Computed values

When wurtzite cadmium telluride [P63mc, hexagonal] is calculated with PET-OMat-S (machine-learned potential), the lattice thermal conductivity (κ_xx + κ_yy + κ_zz)/3 at 300 K is 4.766 W/m-K, the κ_lat ⊥ c at 300 K is 4.510 W/m-K, the phonon thermal conductivity along the c-axis at 300 K is 5.277 W/m-K and the mean phonon thermal conductivity κ_ph at 300 K, excluding phonon-isotope scattering is 4.837 W/m-K. When CdTe (F-43m) is measured, the thermal conductivity is 0.06 W/(cm K) (300 K). When CdTe (sphalerite, F-43m) is measured, the thermal conductivity is 5.85 W/(m K) (300 K). We ran DFT (PBEsol) on zinc-blende ZnS [F-43m] and found that its lattice thermal conductivity (κ_xx + κ_yy + κ_zz)/3 at 300 K is 41.77 W/m-K and its mean phonon thermal conductivity κ_ph at 300 K, excluding phonon-isotope scattering is 48.33 W/m-K. As measured, it has a thermal conductivity of 27.2 W/(m K) (298 K, multispectral-grade CVD).